Crystal	Space group	Case	Method	Remark	Net moment [μB per atom]	lab value
F6OsRb	#166	-	PBEsol+SOC	-	0.35	-
CoCu2IrNi4	#139	-	r²SCAN	-	0.66	-
MnCo2Ge	Fm-3m	+0.8% uniaxial strain along [111]	LAK	-	1.27	unstrained MnCo2Ge (Fm-3m): saturation moment per atom 1.27 μB (low temperature compared to Tc, SQUID magnetometry)
Te2V	#187	-1% equibiaxial strain in (0001)	HSE	-	0.33	-
CrCuO2	#63	uniaxially strained by +3% along [100], zero transverse strain	DFT-LDA	-	0.00	-
Ba2ErO6P	#225	-	PBEsol+SOC	-	0.29	-
F6MoSb	#148	-	PBEsol0	doubtful: it relaxed to a cell whose proportions differ from the given one's by over 8%	0.38	-
FeNiCu2	P4mm	-	r²SCAN+rVV10	-	0.86	-
BrCl5Fr2Mn2	#38	-	RS-DDH	not the ground state	1.00	-
Cr2NiPt5	#139	-	rev-vdW-DF2	-	0.62	-
Au8MnNiSc2	#139	-	LDA (VWN)	-	0.31	-
AsCoPd	#216	at the lattice parameters of RuPdAs	r²SCAN	-	0.44	-
MoP5Ta2Ti2	#187	-	GGA-PBEsol	-	0.07	-
AlAs4GaInV	#6	-	DFT-LDA	-	0.25	-
F6In2MnZn	#225	+2% equibiaxial strain in (110)	LDA+U	-	0.50	-
half-Heusler NiSbV	-	pressure: 2.5 GPa	MS-PBEl	-	0.67	-